When Pt-site Mo (next to 3 Pt and 3 Te) in mitrofanovite Pt3Te4 (1 out of 12) is calculated with DFT (PBEsol), the density of states within about 0.4 eV of the Fermi energy is 0.376 states/eV per atom. We ran TASK on a (010) slab of BaO3 (Aea2) (slab thickness = 10.7 Å) and found that its valence band maximum below the vacuum level is 4.1 eV. When a (010) slab of TlCdSb (Pnma) (slab thickness = 4.9 Å) is calculated with r²SCAN+SOC, the valence band maximum below the vacuum level is 4.1 eV. We ran vdW-DF3-opt2 on P substituting for Se (next to 3 Mo and 1 Y) in YMo6Se8 (R-3) (1 in 16) and found that its density of states within about 0.4 eV of the Fermi energy is 0.350 states/eV per atom. When PtAg4Cu3 (Pmmm) is calculated with DFT-LDA, the calculated band gap is 0.0 eV. We ran DFT-LDA on Mg2ScCu (C2/m) and found that its density of states within about 0.4 eV of the Fermi energy is 0.690 states/eV per atom. We ran DFT (r2SCAN) on V5Au (Cmmm) and found that its calculated band gap is 0.0 eV. When a (100) slab of TiPtAuCu (I-4m2) (slab thickness = 9.7 Å) is calculated with DFT (r2SCAN), the surface energy per unit area is 1.9 J m⁻². We ran r²SCAN+rVV10 on a (001) slab of Pb2O3 (Pnma) (slab thickness = 5.9 Å) and found that its valence band maximum below the vacuum level is 5.6 eV. When a (100) slab of Au8Ga3Sn2 (C2/m) (slab thickness = 20.0 Å) is calculated with DFT (PBEsol), the work function Φ is 4.6 eV. When the neutral Ag vacancy in ordered Rb0.5Li0.5AgBr2 (I222) (32-atom supercell, elemental reference states) is calculated with PET-OMat-S+D3(BJ) (machine-learned potential), the E_f is 0.4 eV. When Ba2SrPd4Sn3 (P-4m2) is calculated with hybrid DFT (HSE06), the density of states within about 0.4 eV of the Fermi energy is 0.491 states/eV per atom.